First-principles data

F$_6$Sr$_2$Zn (space group Cmce) by HSE → calculated direct band gap 7.30 eV, calculated band gap in the presence of spin-orbit coupling 7.25 eV
Li$_3$P$_2$Sc (space group P-3m1) by r²SCAN → volume per atom 14.6 Å3/atom